Simulation summary

Compound  Space group  System  Theory  Remark  Result
Si-Sn bond breaking by F⁻(aq) in SiGeSn modeled as a SiH2(OH)-SnH3 cluster  -  extra explicit H2O: 3, etchant: 1 mol/L, pathway: direct, no adduct  PBE0-D3(BJ)/SMD//B3LYP-D4  this method missed its lab check; a lower path may exist  ΔG‡(25 °C, largest rise from reactants or any earlier minimum) 50.8 kJ/mol; common logarithm of the transition-state theory (TST) rate per bond per second in 1 molar etchant at 25 °C 3.9
bare Ru(0001) surface  -  reaction [C6H13S]* + HfCp(NMe2)3 → NMe2* + [C6H13S]Hf(C5H5)(NMe2)2 (HfCp(NMe2)3 = (cyclopentadienyl)tris(dimethylamido)hafnium) at a full inhibitor layer of hexanethiol (bound by HexSH → C6H13S* + ½ H2; 5.7 per nm²), less one molecule per cell,, A = 1.57 nm² per cell  r²SCAN+rVV10  not checked against measurements; from a constrained structure, not a true saddle  ETS − E(separated reactants) 5.10 eV; activation barrier relative to the adsorbed state 5.82 eV
Si–Si bond rupture in aqueous medium with OH⁻ as the etching species (silicon represented by the cluster SiHF2–SiH3)  -  3 additional explicit H₂O, etchant at 1 mol L⁻¹, associative reaction path  LC-ωPBE-D3(BJ)/SMD//B3LYP-D4  this method missed its lab check  ΔGRC relative to isolated reactants (T = 25 °C) 35.4 kJ/mol; Gibbs free energy at 25 °C of adduct intermediate Int1 referenced to the infinitely separated reactants -56.6 kJ/mol; Gibbs energy change from the separated reactants to transition state 2 (Si–Si bond scission) at 25 °C 6.3 kJ/mol; free energy of intermediate 2, with the bond cleaved and a new group on the centre, relative to the isolated reactants at 25 °C 0.3 kJ/mol; free energy at 25 °C of the third activated complex (2 hydrogen transfers) with the separated reactants taken as zero 1.5 kJ/mol; G(product complex) − G(separated reactants) at 25 °C -165.2 kJ/mol
product complex of the gas-phase ligand exchange Cu(acac)2 + BH3 → CuH(acac) + BH2OC(CH3)(CHC(CH3)(O))  -  doublet; acac: acetylacetonate  PBE0-D3(BJ)//ωB97X-D3(BJ)  not checked against measurements  H(298 K) − ΣH(free reactants, 298 K) -88.7 kJ/mol
gas-phase dissociative electron attachment e⁻ + BMe(NMe3) → B(NMe3) + CH3⁻  -  -  ωB97M-V//ωB97X-D3(BJ)  not checked against measurements  thermodynamic threshold energy at 0 K 3.60 eV
CH3C(CH2)N* dissociation to CH3C(CH)N* + H* on the NiAl(110) surface exposing both Al and Ni  -  -  rev-vdW-DF2  this method missed its lab check  activation energy (Ea) relative to the adsorbed reactant state 0.68 eV
beryllium oxide  P6_3mc, hexagonal  glide on (10-10) with slip vector 1/3[-12-10], glide-plane interlayer distance 1.55 Å, biaxially compressed by 2% parallel to the slip plane  PBEsol on r²SCAN geometries  not checked against measurements  γus (normal and lateral relaxation) 2416 mJ/m²
gaseous TaF5(NH2Me)  -  -  PBE0-D3(BJ)  -  dipole moment 5.15 D; E_HOMO -10.06 eV; theoretical frontier orbital energy gap 8.50 eV; zero-point vibrational energy 208.4 kJ/mol; molar entropy under standard conditions of pressure, 298 K 437 J/(mol K); harmonic IR peak position of the most intense band 636 cm⁻¹
tantalum  Im-3m, cubic  unsupported (110) film with a thickness of 0.47 nm, made, 2-atomic-layer film with current flowing along [001] at 300 K  PBEsol on rescaled r²SCAN geometries  not checked against measurements  conductance per unit width in the ballistic limit (Fermi energy shifted by -0.2 eV) 13.3 G₀/nm; conductance per unit width in the ballistic limit (Fermi energy shifted by -0.1 eV) 13.9 G₀/nm; conductance per unit width in the ballistic limit (Fermi energy shifted by +0.1 eV) 12.8 G₀/nm; conductance per unit width in the ballistic limit (Fermi energy shifted by +0.2 eV) 11.4 G₀/nm
the gas-phase dissociative ionization e⁻ + InH3(NHMe2) → InH3 + HNMe2⁺ + 2 e⁻  -  -  ωB97M-V//ωB97X-D3(BJ)  not checked against measurements  thermodynamic threshold energy at 0 K 9.08 eV
niobium trialuminide  I4/mmm, tetragonal  Al vacancy, D0_22 structure, Wyckoff multiplicity 4, site symmetry -4m2  r2SCAN meta-GGA  -  relaxation volume in a 108-site supercell -2.0 Å³
electron-impact ion-pair formation of Cu⁺ and S⁻ from gas-phase CuS  -  -  ωB97M-V//ωB97X-D3(BJ)  not checked against measurements  thermodynamic threshold energy at 0 K 8.53 eV
NH2- and H-covered AlN(10-10), each outermost Al bearing one NH2 and each outermost N one H  -  reaction N-H* + Hf(NEtMe)4 → N-Hf(NEtMe)3* + HNEtMe (first ligand exchange), A = 0.93 nm² per surface cell  r²SCAN+rVV10  crowded by its periodic images  net Bader charge of the reacting H atom at the saddle point 0.45 e; net Bader charge of the reacting Hf atom at the saddle point 2.46 e
the gas-phase reaction Al(dmap)(CH3)2 → Al(CH3N(CH3)CHCH(CH3)O)(CH3) + CH4  -  dmap: 1-dimethylamino-2-propoxide  transition-state theory on r²SCAN-D4//PBE0-D3(BJ) with Lindemann falloff  the same calculation in ωB97M-V missed its lab check on main-group rates  log10 of the first-order rate constant in s⁻¹ at 300 °C under 100 Pa of N2 -9.4
gaseous Rh(iPr-amd)  -  name: (N,N'-diisopropylacetamidinato)rhodium  ωB97M-V//ωB97X-D3(BJ)  a ground state's spin is unsure; spin-contaminated  lowest-energy spin multiplicity 1
Re2C  P6_3/mmc, hexagonal  structure optimized with r2SCAN  r²SCAN with spin–orbit coupling + Boltzmann transport with a constant mean free path  the same calculation in r2SCAN missed its lab check; so anisotropic that a polycrystal's value can lie far from the mean  295 K Hall concentration (unsigned, from the mean Hall coefficient) 16.3 ×10²² cm⁻³; Hall-effect mobility at 295 K per nm of carrier mean free path 0.345 cm² V⁻¹ s⁻¹
HfF4(100) with one added HfF4 unit  -  reaction Hf* + 4 F* + Hhfac(g) → HfF3(hfac)(g) + HF(g) at the added Hf atom (originally bonded to 6 F), 1.52 nm² cell  rev-vdW-DF2//r²SCAN+rVV10  r2SCAN+rVV10 missed its lab check on which materials etch  net reaction energy per atom removed 1.37 eV
4H-SiC(11-20) surface with all other sites capped by H  -  band of the Si-H stretch of SiH bonded to three C (the higher in wavenumber of 2 such; 2 modes per cell) at the reacting site after the step SiH4(g) → SiH3* + H* (at two bonded surface atoms (bare Si and bare C)), in-plane cell area of 1.1 nm²  DFT (PBEsol)  the product may have lower forms  harmonic band position averaged over modes with intensities as weights 2133 cm⁻¹
β-molybdenum monoboride  -  -  HSE06 hybrid DFT  not checked against measurements  ballistic conductance per unit area across the (111) plane 1.02 ×10¹⁵ S/m²; orientation-averaged ballistic conductance per unit area 1.00 ×10¹⁵ S/m²
gas-phase reaction Hf(MeCp)2Me(OMe) + HF → Hf(MeCp)2F(OMe) + CH4  -  -  ωB97M(2)//PBE0-D3(BJ)  not checked against measurements; the barrier from the reactants' complex may be much higher  apparent enthalpy barrier of the single step at 298 K, relative to infinitely separated reactants 8.6 kJ/mol
interstitial H in amorphous In-Ga-Zn oxide (In:Ga:Zn = 1:4:1)  -  174-atom sample no. 1, Fermi level at the conduction band minimum, against ½H2  HSE06 (relaxed in HSE06)  a learned potential made the glass; not checked against measurements; includes a lasting rearrangement of the glass  formation energy of a hydroxyl with two nearby trapped electrons at the most stable site in charge state -1 -0.03 eV
wurtzite AlN with Mg on 4.17% of the cation sites and Ge on 4.17% of the cation sites  -  stress-free, one quasi-random Al44Mg2Ge2N48 cell  DFT (PBEsol)  the same calculation in r2SCAN+rVV10 missed its lab check  piezoelectric coupling coefficient kt^2 7.4 %
H-terminated Si(001)-(2×1) under −1.5% biaxial strain  -  neutral Sn atom on Si's site, in-plane supercell area of 2.29 nm²  HSE06-D3(BJ)//r²SCAN+rVV10  its k-points omit Γ, so the gap may be too wide  theoretical gap of the thin slab with its surface states (with Sn in the sixth atomic layer) 1.69 eV; highest occupied level of the slab (with Sn in the sixth atomic layer, relative to vacuum) -5.20 eV; lowest unoccupied level of the slab (with Sn in the sixth atomic layer, relative to vacuum) -3.52 eV; theoretical gap of the thin slab with its surface states (with Sn in the ninth atomic layer) 1.68 eV; highest occupied level of the slab (with Sn in the ninth atomic layer, relative to vacuum) -5.20 eV; lowest unoccupied level of the slab (with Sn in the ninth atomic layer, relative to vacuum) -3.52 eV
a-In–Ga–Zn–O with cation ratio In:Ga:Zn = 1:3:6  -  O atom (bonded to 2 Ga and 1 Zn; 3.00 Å from the defect) at an O vacancy (charge 0; the missing O was bonded to 1 In, 2 Ga and 1 Zn; nearest metals Ga at 1.7 Å, Ga at 1.7 Å, Zn at 1.8 Å, In at 2.7 Å and Ga at 3.2 Å)  HSE06 on r²SCAN geometries  such values missed their lab check; a learned potential made the glass  C_Q(¹⁷O) 5.14 MHz